Calculated properties

Calculations on aqueous [Mo(NH3)(OH)(H2O)4]²⁺ (octahedral, quartet) with B3LYP-D4/C-PCM with no outer waters yield a bond length from Mo to ammonia of 2.189 Å, a bond length from Mo to hydroxide of 1.999 Å, a shortest bond length from Mo to water of 2.159 Å and a longest bond length from Mo to water of 2.226 Å.
Calculations on the reaction O-AlMe2* + H2O + H2O → O-AlMe(OH)* + CH4 + H2O (co-reactant's ligand exchange; following O-H* + AlMe3 → O-AlMe2* + CH4; the grafted Al is bonded to one O and one OH of the surface) on α-cristobalite SiO₂(101) with single silanols (one OH per surface Si) at 4.9 per nm² (lateral cell area of 1.63 nm²) with r2SCAN+rVV10 yield a H-O distance at the transition state (a bond that the reaction forms) of 1.00 Å, a H-C distance at the transition state (a bond that the reaction forms) of 1.49 Å, a Al-O distance at the transition state (a bond that the reaction forms) of 1.80 Å, a O-H distance at the transition state (a bond that the reaction breaks, shorter of two) of 1.17 Å, a O-H distance at the transition state (a bond that the reaction breaks, longer of two) of 1.68 Å and a Al-C distance at the transition state (a bond that the reaction breaks) of 2.08 Å.
With r2SCAN+rVV10//rev-vdW-DF2, we obtain for Ti(NH)Br₂(ad) → Ti(HBr)NBr(ad) on TiN(100) (N/Ti-terminated) (remark: the same calculation in rev-vdW-DF2 missed its lab check) an activation barrier from the adsorbed reactant of 3.17 eV.
Calculations on N-terminated ε-TaN(101̄1) covered with atomic fluorine (lateral cell area: 1.12 nm²) with RPBE//rev-vdW-DF2 (remark: not checked against measurements; the surface itself rearranges; at best metastable in rev-vdW-DF2; lies above a mixture of thinner and denser layers in rev-vdW-DF2) yield a mean formation energy per adsorbate (16.1 per nm², against F2(g)) of -3.51 eV.